Computed values

| crystal | method | remark | log10 of the per-collision reaction probability at 100 °C in the high-pressure limit | log10 of the per-collision reaction probability at 200 °C in the high-pressure limit | log10 of the per-collision reaction probability at 300 °C in the high-pressure limit | log10 of the per-collision reaction probability at 400 °C in the high-pressure limit |
|---|---|---|---|---|---|---|
| ligand-exchange pathway from GeCl4 + AlH3 to GeHCl3 + AlH2Cl in the gas phase | transition-state theory with Eckart tunneling on ωB97M-V//ωB97X-D3(BJ) | not checked against measurements; part of the path wasn't followed, so the barrier may be higher; overstated, as the saddle lies below the reactants | -3.0 | -3.2 | -3.3 | -3.4 |